DFT results

Task: estimate the HSE06 ΔSCF on r2SCAN geometries result for an In atom (neighbours O at 2.12, 2.15, 2.16 and 2.25 Å; H at 1.86 Å; nearest metal Zn at 2.97 Å; 1.86 Å from the defect) at an O vacancy holding one H (charge +1; as H on metal; the missing O was bonded to 2 In and 1 Zn; nearest metals In at 2.0 Å, In at 2.1 Å, Zn at 2.2 Å, Zn at 3.1 Å and Ga at 3.2 Å) in InGaZnO$_4$ (amorphous, low density, 5.24 g/cm³) (remark: not checked against measurements; a learned potential made the glass; without the cell's charged background, about 0.2 eV higher per unit of positive charge).
Answer: core-level In 3d binding-energy shift (relative to its element's mean in the defect-free film) 0.41 eV